First-principles data

Within ωB97M-V/SMD//B3LYP-D4, cleavage of Hf–O in Hf(OH)3–OAl(OH)2(H2O) by H2O2 (aq., O–O intact), doped or mixed HfO2 cluster model (microsolvated by 3 extra waters, 1 mol/L etchant, metal binds the entering ligand first) (remark: this method missed its lab check; includes the metal's uptake of water; the metal may hold too few waters; forms with a further bridge, which can be much lower, were left out) is found to have an electronic energy of the first transition state relative to the separated reactants (Hf-O forms) of -132.1 kJ/mol and an electronic energy of the third transition state relative to the separated reactants (3 H transfers) of -121.3 kJ/mol.

the Cd(OH)(H2O)2-TeH + H2O2 reaction in water (Cd–Te bond oxidation, cluster model of CdTe) (reactants plus 3 explicit H2O, etchant conc. 1 M, multistep oxidative route) was studied in ωB97M-V/SMD//B3LYP-D4 (remark: this method missed its lab check; a structure keeps a stray imaginary mode; probably too high, as this functional overestimates saddles with a long O-O bond; includes the metal's uptake of water; the metal may hold too few waters), where its electronic energy of the first transition state relative to the separated reactants (Te-O forms, O-O breaks and H transfer) equals 24.7 kJ/mol.

H3O⁺-assisted cleavage of the Al–O bond by HF in water for the Al(OH)F(H2O)-OAl(OH)2(H2O) cluster model of Al2O3 (3 extra explicit H2O, [preassociated etchant] = 1 M, via initial coordination of the entering group to the metal) was studied in ωB97M-V/SMD//B3LYP-D4 (remark: this method missed its lab check; includes the metal's uptake of water; the metal may hold too few waters; forms with a further bridge, which can be much lower, were left out), where its electronic energy of the first transition state relative to the separated reactants (Al-F forms) equals -145.5 kJ/mol, its electronic energy of the second transition state relative to the separated reactants (Al-O breaks) equals -160.3 kJ/mol and its electronic energy of the product complex relative to the separated reactants equals -174.5 kJ/mol.

the acidic hydrolysis of Si(SiH3)3–Cl (a cluster model for Si after halogen-based etching) at its Si–Cl bond by H3O⁺ in water (explicit solvation by 2 further H2O, 1 mol dm⁻³ etchant, by an associative mechanism) was studied in ωB97M-V/SMD//B3LYP-D4 (remark: this method missed its lab check; no saddle was found, so a constrained structure stands in for it; probably too high, as the hydronium must stay beside the bond), where its electronic energy of the first transition state relative to the separated reactants (Si-O forms) equals 11.9 kJ/mol and its electronic energy of the second transition state relative to the separated reactants (Si-Cl breaks and H transfer) equals 37.0 kJ/mol.

the aqueous cleavage of the Ge-Ge bond of Ge(OGeH3)2(GeH3)-GeH3 (a cluster model of germanium under its native oxide) by F⁻ (1 M etchant, +3 explicit H2O, direct reaction, no adduct formed) was studied in ωB97M-V/SMD//B3LYP-D4 (remark: this method missed its lab check; no saddle was found, so a constrained structure stands in for it), where its electronic energy of the first transition state relative to the separated reactants (Ge-F forms and Ge-Ge breaks) equals 36.0 kJ/mol and its electronic energy of the second transition state relative to the separated reactants (Ge-O forms) equals 41.0 kJ/mol.

the aqueous oxidation of the Ga-As bond of Ga(OH)2(H2O)-AsH2 (a cluster model of GaAs) by H2O2 with H3O⁺ (3 further explicit waters, etchant at 1 mol/L, its parts already together, multistep oxidation) was studied in ωB97M-V/SMD//B3LYP-D4 (remark: this method missed its lab check; includes the metal's uptake of water; the metal may hold too few waters), where its electronic energy of the first transition state relative to the separated reactants (Ga-O forms and H transfer) equals -55.2 kJ/mol and its electronic energy of the intermediate relative to the separated reactants (with the bond whole and a new group other than water on the metal) equals -94.2 kJ/mol.

the aqueous cleavage of the Si-O bond of Si-OH at a corner of the cage Si4O6, whose other corners bear H (a cluster model of SiO2) by H3PO4 (explicit solvation by 3 further H2O, 1 mol dm⁻³ etchant, by an associative mechanism) was studied in ωB97M-V/SMD//B3LYP-D4 (remark: this method missed its lab check), where its electronic energy of the first transition state relative to the separated reactants (Si-O forms) equals -28.3 kJ/mol and its electronic energy of the first intermediate relative to the separated reactants (adduct) equals -33.6 kJ/mol.

Si-F bond breaking on halogen-etched silicon with H2O as the attacking species (Si(SiH3)3-F cluster, aq.) (associative mechanism, in pure water, 4 extra water molecules treated explicitly) was studied in ωB97M-V/SMD//B3LYP-D4 (remark: this method missed its lab check; no saddle was found, so a constrained structure stands in for it), where its electronic energy of the first transition state relative to the separated reactants (Si-O forms) equals -8.0 kJ/mol.

the aqueous SnF3-OSn(OH)3 + H3PO4 reaction (Sn–O cleavage, SnO2 cluster model) (microsolvated by 3 extra waters, 1 mol/L etchant, metal binds the entering ligand first) was studied in ωB97M-V/SMD//B3LYP-D4 (remark: this method missed its lab check; no saddle was found, so a constrained structure stands in for it; includes the metal's uptake of water; the metal may hold too few waters; forms with a further bridge, which can be much lower, were left out), where its electronic energy of the first transition state relative to the separated reactants (Sn-O forms) equals -209.0 kJ/mol and its electronic energy of the second transition state relative to the separated reactants (Sn-O breaks) equals -214.4 kJ/mol.

the wet-etch step in which aqueous HF2⁻ breaks the Si-O bond of the SiO2 cluster model SiF3-OSiF3 (explicit solvation by 3 further H2O, 1 mol dm⁻³ etchant, by an associative mechanism) was studied in ωB97M-V/SMD//B3LYP-D4 (remark: this method missed its lab check; no saddle was found, so a constrained structure stands in for it), where its electronic energy of the first transition state relative to the separated reactants (Si-F forms) equals -37.3 kJ/mol.

Within ωB97M-V/SMD//B3LYP-D4, H3O⁺-assisted cleavage of the Ge–O bond by HF in water for the Ge(OH)-OGeOH cluster model of GeO (explicit solvation by 3 extra waters, 1 molar etchant in preassociated form, associative channel) (remark: this method missed its lab check; no saddle was found, so a constrained structure stands in for it) is found to have an electronic energy of the first transition state relative to the separated reactants (Ge-O forms) of -48.1 kJ/mol.

the wet-etch step in which aqueous OH⁻ breaks the Ge-Si bond of the SiGe cluster model GeH2(SiH3)-SiH3 (without additional explicit water molecules, etchant 1 mol L⁻¹, direct path (no adduct)) was studied in ωB97M-V/SMD//B3LYP-D4 (remark: this method missed its lab check; no saddle was found, so a constrained structure stands in for it; with so few waters the separated reactants lie too high, so the etchant seems too reactive), where its electronic energy of the first transition state relative to the separated reactants (Ge-O forms and Ge-Si breaks) equals 38.7 kJ/mol.

Within ωB97M-V/SMD//B3LYP-D4, the Ge(SiH3)(OH)2-SiH3 + H2O2 reaction in water (Ge–Si bond oxidation, cluster model of SiGe) (reactants plus 6 explicit H2O, etchant conc. 1 M, multistep oxidative route) (remark: this method missed its lab check) is found to have an electronic energy of the first transition state relative to the separated reactants (Si-O forms and 2 H transfers) of 19.0 kJ/mol, an electronic energy of the first intermediate relative to the separated reactants (with the bond whole) of 18.1 kJ/mol, an electronic energy of the second transition state relative to the separated reactants (H transfer) of 18.8 kJ/mol, an electronic energy of the second intermediate relative to the separated reactants (with the bond whole) of -26.5 kJ/mol and an electronic energy of the third intermediate relative to the separated reactants (with the bond broken and nothing in its place) of -37.8 kJ/mol.

Within ωB97M-V/SMD//B3LYP-D4, F⁻-mediated splitting of Sn(OH)3-OSn(OH)3 (SnO2 model cluster) at its Sn–O bond under aqueous conditions (microsolvated by 3 extra waters, 1 mol/L etchant, metal binds the entering ligand first) (remark: this method missed its lab check; includes the metal's uptake of water; the metal may hold too few waters; forms with a further bridge, which can be much lower, were left out) is found to have an electronic energy of the first transition state relative to the separated reactants (Sn-F forms and H transfer) of -144.6 kJ/mol, an electronic energy of the intermediate relative to the separated reactants (with the bond whole and a new group other than water on the metal) of -207.0 kJ/mol and an electronic energy of the second transition state relative to the separated reactants (Sn-O breaks) of -161.0 kJ/mol.

the aqueous cleavage of the Si-Si bond of SiHF-Si on an edge of a ten-atom silicon cage capped with H, as on a (100) face (a cluster model of silicon), by F⁻ with NH4⁺ (explicit solvation by 3 extra waters, 1 molar etchant in preassociated form, associative channel) was studied in ωB97M-V/SMD//B3LYP-D4 (remark: this method missed its lab check; no saddle was found, so a constrained structure stands in for it), where its electronic energy of the first transition state relative to the separated reactants (Si-F forms) equals -31.7 kJ/mol and its electronic energy of the second transition state relative to the separated reactants (Si-Si breaks) equals -10.4 kJ/mol.

Within ωB97M-V/SMD//B3LYP-D4, H3O⁺-mediated Si–O bond hydrolysis in SiF3–OSiH3 (SiO2 cluster model) in aqueous solution (explicit solvation by 2 further H2O, 1 mol dm⁻³ etchant, by an associative mechanism) (remark: this method missed its lab check; the vibrations don't confirm a saddle; probably too high, as the hydronium must stay beside the bond) is found to have an electronic energy of the first transition state relative to the separated reactants (Si-O forms) of -0.9 kJ/mol.